Simulation summary

PdNiGeSi (Pmc2$_1$), (010)-oriented surface, 11.8-Å-thick slab / PET-OMat-S (machine-learned potential) / surface energy per unit area: 1.3 J/m^2